- Pa2PuS6 (space group C2/m): r2SCAN+rVV10 μ_0M_s 0.28 T, spin polarization at the Fermi level 100 %
- IrRh3Nb4 (space group Pmmm): r2SCAN 4d-projected local density of states at the Fermi level per eV per niobium atom 0.96, 4d-projected local density of states at the Fermi level per eV per rhodium atom 0.43, 5d-projected local density of states at the Fermi level per eV per iridium atom 0.40